Simulation summary

GFN1-xTB (tight binding) run on B3N2P (Cm), +2.4% uniaxial deformation along [010] finished: hole mass (harmonic mean over directions) = 0.707 m_e, energy relative to the unstrained cell = 7.453 meV/atom, uniaxial stress, positive in tension = 12.41 GPa
r2SCAN run on ordered Hf0.2Ti0.8N (R-3m) finished: lattice constant a = 3.044 Å, lattice constant c = 37.13 Å, density = 7.358 g/cm³, mean distance to the nearest neighbour = 2.140 Å
PET-OMAD-S (machine-learned potential) run on In2Ga2Al3As7 (I-4m2) finished: formation energy = -0.3 eV per atom
SevenNet-0 (machine-learned potential) run on ordered Na0.5Li0.5ScO2 (C2/m) finished: volume = 11 Å³ per atom
SCAN run on vaterite CaCO3 (Ama2 model) finished: mean electron effective mass = 1.04 electron masses
PBE run on ScBN2 (I41/amd), pressure: 5 GPa finished: volume = 10 Å³ per atom
PBEsol run on CsV2P2 (I4/mmm) finished: calculated band gap = 0.0 eV
rigid-ion Morse (force field) run on ordered BaZr0.5Ti0.5O3 (P4/mmm), +3% uniaxial deformation along [110] finished: volume = 14 Å³ per atom
r2SCAN run on B2 RbCl, (111) biaxial strain, ε∥ = +3%, ε⊥ = 0 finished: calculated band gap = 5.1 eV [observed: unstrained RbCl (NaCl type, Fm-3m): band gap 8.2 eV]
HSE06 run on MnIn2O4 (Fd-3m) finished: net magnetic moment = 0.0 μB per atom
PBEsol run on Lu2AsPO8 (I-4m2), +1.6% equibiaxial strain in (100) finished: calculated smallest direct gap = 3.985 eV
r2SCAN run on wurtzite AlSb (P63mc), -0.75% uniaxial deformation along [0001] finished: lattice constant a = 4.365 Å, lattice constant c = 7.130 Å, density = 4.200 g/cm³, mean distance to the nearest neighbour = 2.673 Å, shortest distance from Sb to its first shell of neighbours = 2.673 Å, longest distance from Sb to its first shell of neighbours = 2.674 Å [observed: unstrained AlSb (F-43m): density 4218 kg/m³ (298 K)]
PBE run on MnFe4SiP2 (I4/mcm) finished: largest spin moment on one atom = 1.720 μB
r2SCAN+D4 run on KLi2AuO2 (Imm2) (remark: doubtful: it includes the strain energy of another functional's geometry) finished: formation energy = -1.1 eV per atom
PET-OMAD-S (machine-learned potential) run on ordered Ta0.2Nb0.8P (P-6m2) finished: shear modulus (Hill average) = 102.5 GPa, Young's modulus (Hill average) = 258.3 GPa, elastic constant C11 = 244.2 GPa, elastic constant C12 = 108.1 GPa, elastic constant C13 = 148.7 GPa, elastic constant C33 = 362.7 GPa
PBEsol run on kalsilite (KAlSiO4) (P63), -2% equibiaxial strain in (0001) finished: lattice constant a = 5.055 Å, lattice constant c = 8.866 Å, density = 2.677 g/cm³, mean distance to the nearest neighbour = 1.823 Å, shortest distance from O to its first shell of neighbours = 1.629 Å, longest distance from O to its first shell of neighbours = 1.746 Å [observed: unstrained KAlSiO4 (kalsilite, P63): density 2.61 g/cm³; unstrained KAlSiO4 (kalsilite, hexagonal, P63): a = 5.16, c = 8.703 Å]